Computed values

According to r2SCAN+rVV10, Sr4SbAsBr2 (P2/m, No. 10) has a computed least direct gap of 1.28 eV and a computed band gap with spin-orbit coupling of 1.20 eV.

At the HSE level, the indium tantalum fluoride InTaF6 (Fm-3m, No. 225) shows a computed least direct gap of 4.89 eV, a computed band gap with spin-orbit coupling of 4.78 eV and a computed least direct gap with spin-orbit coupling of 4.78 eV.